DFT results

1. clean a-HfO$_{2}$ surface, reaction Mo(CO)6 → MoC6O6* (in which its C bonds to the surface's O), 1.19 nm² supercell: r2SCAN+rVV10 (remark: one patch of a glass that a learned potential made) bond distance of the new C-O bond in the final state 1.36 Å